First-principles data

non-crystalline InGaZnO$_{4}$ formed by cooling at 3 kelvin per picosecond, O atom (bonded to 1 In, 1 Ga and 1 Zn; 2.74 Å from the defect) at an O vacancy (charge 0; the missing O was bonded to 2 Ga and 1 Zn; nearest metals Ga at 1.4 Å, Zn at 1.4 Å, Ga at 2.1 Å, Zn at 3.5 Å and Zn at 3.6 Å) by DFT (r2SCAN) (remark: not checked against measurements; a learned potential made the glass; with the core hole its sign may differ) => initial-state O 1s core-level binding energy shift relative to the O average in the defect-free film -0.44 eV, initial-state chemical shift of the O 1s XPS binding energy from the same atom's defect-free value -0.37 eV